Computed values

According to PBEsol, Pt2In3 (P-3m1) has a density of states within about 0.4 eV of the Fermi energy of 0.248 states/eV per atom.
At the PBEsol level, FeCo2Pt2Pd3 (I4mm) (1 + 1 superlattice) (remark: doubtful) shows a density of states within about 0.4 eV of the Fermi energy of 0.992 states/eV per atom and a largest single-site spin moment (m_max) of 2.959 μ_B.
According to PBEsol, Mo2FeCoIr4 (Pmmm) (2 + 2 superlattice) has a density of states within about 0.4 eV of the Fermi energy of 0.873 states/eV per atom.
At the r²SCAN+D3(BJ)-ATM level, Pd4Ag2AlGa (Pmmm) (1 + 1 superlattice) shows a density of states within about 0.4 eV of the Fermi energy of 0.278 states/eV per atom.
At the PBEsol+SOC level, Co2ZnSi (P4/mmm) shows a density of states within about 0.4 eV of the Fermi energy of 0.517 states/eV per atom.
At the rev-vdW-DF2 level, BaCuAs (P6_3/mmc) shows a density of states within about 0.4 eV of the Fermi energy of 0.181 states/eV per atom.
According to PBEsol, RhIn2 (Fm-3m) has a density of states within about 0.4 eV of the Fermi energy of 0.498 states/eV per atom.
At the WC level, tetragonal iron disilicide shows a density of states within about 0.4 eV of the Fermi energy of 0.410 states/eV per atom.
According to LDA, GeSe2 (P42/nmc) has a density of states within about 0.4 eV of the Fermi energy of 0.188 states/eV per atom.
At the PBEsol level, TaNbMo8 (P4/n) (2 + 2 superlattice) shows a density of states within about 0.4 eV of the Fermi energy of 0.536 states/eV per atom.
According to MS-B86bl, YbNi2As2 (I4/mmm) has a density of states within about 0.4 eV of the Fermi energy of 0.547 states/eV per atom.
At the PBEsol level, Nb2NiRu (P4/mmm) (1 + 1 superlattice) shows a density of states within about 0.4 eV of the Fermi energy of 0.901 states/eV per atom.
At the OFR2 level, cubic titanium trialuminide shows a density of states within about 0.4 eV of the Fermi energy of 0.552 states/eV per atom.
At the PBEsol level, HfScNb2 (Cmm2) shows a density of states within about 0.4 eV of the Fermi energy of 1.476 states/eV per atom and an ω_max(Γ) of the simulation cell of 193.8 cm^-1.
According to LDA, Pd2Al (I4/mcm) has a density of states within about 0.4 eV of the Fermi energy of 0.373 states/eV per atom.
According to PBEsol, MgCdSc4O2 (R-3m) (1 + 1 superlattice) has a density of states within about 0.4 eV of the Fermi energy of 0.606 states/eV per atom, a modulus of rigidity (Hill average) of 49.17 GPa, a Hill-averaged Young's modulus of 124.9 GPa, a c11 of 188.4 GPa, a c12 of 43.02 GPa and a c13 of 45.83 GPa.
According to optPBE-vdW, 1T-vanadium ditelluride (P-3m1) has a density of states within about 0.4 eV of the Fermi energy of 0.865 states/eV per atom, a spin polarization around the Fermi energy of 28.75 % and a largest single-site spin moment (m_max) of 0.912 μ_B.
According to vdW-DF-C09, Y10BC (P2/m) (1 + 1 superlattice) has a density of states within about 0.4 eV of the Fermi energy of 1.405 states/eV per atom.
According to LDA, Ti3Ta (Pmmn) has a density of states within about 0.4 eV of the Fermi energy of 1.397 states/eV per atom.
According to WC, YLu (P-3m1) (2 + 2 superlattice) has a density of states within about 0.4 eV of the Fermi energy of 1.633 states/eV per atom.
At the PBEsol level, LaAg2AlPb (P4/mmm) (2 + 2 superlattice) shows a density of states within about 0.4 eV of the Fermi energy of 0.466 states/eV per atom.
According to r²SCAN, VZnGa2 (I-4m2) has a density of states within about 0.4 eV of the Fermi energy of 0.492 states/eV per atom.
At the r²SCAN level, CuPdAu2Ni2Sn4 (P3m1) (2 + 2 superlattice) shows a density of states within about 0.4 eV of the Fermi energy of 0.339 states/eV per atom.
At the LDA (VWN) level, CrMoO4 (R3m) (1 + 1 superlattice) shows a density of states within about 0.4 eV of the Fermi energy of 0.132 states/eV per atom.
According to rev-vdW-DF2, TaPtSe4 (P-3m1) (2 + 2 superlattice) has a density of states within about 0.4 eV of the Fermi energy of 0.369 states/eV per atom.
According to LDA, YSn (Cmcm) has a density of states within about 0.4 eV of the Fermi energy of 0.567 states/eV per atom.
According to PBEsol, Zr4Ta2BiSb (P4/mmm) (1 + 1 superlattice) has a density of states within about 0.4 eV of the Fermi energy of 0.678 states/eV per atom.
At the r²SCAN level, Pd5Pt5Ru2 (Pmma) (2 + 2 superlattice) shows a density of states within about 0.4 eV of the Fermi energy of 1.442 states/eV per atom.
At the rMS-RPBEl level, molybdenum phosphide (MoP) (Pnma) (remark: doubtful: the average over energy may be far from the value at the Fermi level itself, and can even change the other way) shows a density of states within about 0.4 eV of the Fermi energy of 0.542 states/eV per atom.
At the LDA level, NbIn (R-3m) shows a density of states within about 0.4 eV of the Fermi energy of 0.752 states/eV per atom.
According to optPBE-vdW, CaAu2Sn2 (C2/m) has a density of states within about 0.4 eV of the Fermi energy of 0.376 states/eV per atom.
According to BLYP, Nb2MoRu4Ag (P4/mmm) has a density of states within about 0.4 eV of the Fermi energy of 0.855 states/eV per atom.